Li2HfF6 (P-31m) by r2SCAN → strongest infrared line 320 cm-1, strongest infrared line's intensity 1022 km/mol, total infrared intensity 2960 km/mol, highest polar longitudinal frequency 607 cm-1
Sn(SO4)2·2H2O (P21/c) by r2SCAN+rVV10 and r2SCAN → strongest infrared line 2979 cm-1, strongest infrared line's intensity 5791 km/mol, total infrared intensity 21929 km/mol, highest polar longitudinal frequency 3105 cm-1
tetragonal Sr2Ag2TeSF2 (P4mm, No. 99) by r2SCAN → strongest infrared line 220 cm-1, strongest infrared line's intensity 539 km/mol, total infrared intensity 2174 km/mol, highest polar longitudinal frequency 359 cm-1
Nd2O3 (P-3m1) by r2SCAN → strongest infrared line 204 cm-1, strongest infrared line's intensity 1803 km/mol, total infrared intensity 4386 km/mol, highest polar longitudinal frequency 590 cm-1
monoclinic Sr2NbN3 (C2/c, No. 15) by r2SCAN → strongest infrared line 700 cm-1, strongest infrared line's intensity 1978 km/mol, total infrared intensity 7227 km/mol, highest polar longitudinal frequency 916 cm-1
rhombohedral Mg2TeS (R3m, No. 160) by r2SCAN+rVV10 and r2SCAN → strongest infrared line 277 cm-1, strongest infrared line's intensity 796 km/mol, total infrared intensity 1342 km/mol, highest polar longitudinal frequency 394 cm-1
tetragonal Ga2TeSe2 (I41md, No. 109) by r2SCAN+rVV10 and r2SCAN → strongest infrared line 201 cm-1, strongest infrared line's intensity 463 km/mol, total infrared intensity 808 km/mol, highest polar longitudinal frequency 295 cm-1
pyrochlore Er2Ru2O7 by PBEsol+U → strongest infrared line 586 cm-1, strongest infrared line's intensity 5108 km/mol, total infrared intensity 11119 km/mol, highest polar longitudinal frequency 699 cm-1
tetragonal Ba2CrO3F (P4/nmm, No. 129) by r2SCAN+U and HSE06 → strongest infrared line 363 cm-1, strongest infrared line's intensity 2009 km/mol, total infrared intensity 4657 km/mol, highest polar longitudinal frequency 643 cm-1
BeO (F-43m) by r2SCAN → strongest infrared line 727 cm-1, strongest infrared line's intensity 1674 km/mol, total infrared intensity 1674 km/mol, highest polar longitudinal frequency 1107 cm-1; vs observed: BeO (wurtzite (bromellite), P63mc): zone-centre LO phonon = 1095 cm⁻¹ (A1)
monoclinic Y2HfO5 (C2/c, No. 15) by r2SCAN → strongest infrared line 360 cm-1, strongest infrared line's intensity 1231 km/mol, total infrared intensity 7968 km/mol, highest polar longitudinal frequency 708 cm-1
K2SiO2(NH2)2 (P21/c) by r2SCAN → strongest infrared line 750 cm-1, strongest infrared line's intensity 493 km/mol, total infrared intensity 4209 km/mol, highest polar longitudinal frequency 3517 cm-1
hexagonal WS2 (P-6m2, No. 187) by r2SCAN+rVV10 and r2SCAN → strongest infrared line 356 cm-1, strongest infrared line's intensity 6.15 km/mol, total infrared intensity 6.75 km/mol, highest polar longitudinal frequency 439 cm-1
Li2Ba3V2O7Cl4 (C2/m) by r2SCAN → strongest infrared line 789 cm-1, strongest infrared line's intensity 2007 km/mol, total infrared intensity 9386 km/mol, highest polar longitudinal frequency 972 cm-1
monoclinic K2Mo2O5(C2O4)2·2H2O (P21/c, No. 14) by r2SCAN+U+rVV10 and r2SCAN+U → strongest infrared line 3406 cm-1, strongest infrared line's intensity 3644 km/mol, total infrared intensity 24071 km/mol, highest polar longitudinal frequency 3437 cm-1
monoclinic AgZn3(CO3)4 (C2, No. 5) by r2SCAN and HSE06 → strongest infrared line 1370 cm-1, strongest infrared line's intensity 3719 km/mol, total infrared intensity 18502 km/mol, highest polar longitudinal frequency 1566 cm-1
β-FeP4 (C2/c, No. 15) by r2SCAN → strongest infrared line 374 cm-1, strongest infrared line's intensity 542 km/mol, total infrared intensity 1816 km/mol, highest polar longitudinal frequency 534 cm-1
rhombohedral FeScIn2O6 (R3, No. 146) by r2SCAN+U and HSE06 → strongest infrared line 420 cm-1, strongest infrared line's intensity 2233 km/mol, total infrared intensity 9291 km/mol, highest polar longitudinal frequency 671 cm-1
triclinic CsH3P2O7·H2O (P-1, No. 2) by r2SCAN → strongest infrared line 2426 cm-1, strongest infrared line's intensity 5062 km/mol, total infrared intensity 21157 km/mol, highest polar longitudinal frequency 3738 cm-1
monoclinic RbC4N5 (P21/c, No. 14) by r2SCAN → strongest infrared line 2297 cm-1, strongest infrared line's intensity 191 km/mol, total infrared intensity 759 km/mol, highest polar longitudinal frequency 2302 cm-1
rhombohedral GaAlP2 (R3m, No. 160) by r2SCAN → strongest infrared line 442 cm-1, strongest infrared line's intensity 709 km/mol, total infrared intensity 1659 km/mol, highest polar longitudinal frequency 475 cm-1
monoclinic Sr3TiMo2O9 (C2, No. 5) by r2SCAN+U and PBEsol+U → strongest infrared line 581 cm-1, strongest infrared line's intensity 3712 km/mol, total infrared intensity 25428 km/mol, highest polar longitudinal frequency 808 cm-1
KV(SO4)2 (R-3) by r2SCAN+U and HSE06 → strongest infrared line 1018 cm-1, strongest infrared line's intensity 5275 km/mol, total infrared intensity 9564 km/mol, highest polar longitudinal frequency 1289 cm-1
monoclinic Ba(BF4)2 (C2/m, No. 12) by r2SCAN → strongest infrared line 1083 cm-1, strongest infrared line's intensity 1652 km/mol, total infrared intensity 4768 km/mol, highest polar longitudinal frequency 1215 cm-1